Simulation summary

Task: estimate the DFT-HSE06 result for Mg substituting for In in HfAuIn (space group P-6m2) (1 in 12) (remark: doubtful: it includes the strain energy of another functional's geometry).
Answer: ΔE$_{sub}$ 0.1 eV

Q: What does optB88-vdW give for the $\mathrm{Br_{Se}}$ defect (site 1 of 2) in tetragonal YCu$_{2}$BiO$_{2}$Se$_{2}$ (space group No. 99) (on 1 of 8 sublattice sites) (remark: doubtful: it includes the strain energy of another functional's geometry)?
A: The ΔE$_{sub}$ is 0.4 eV.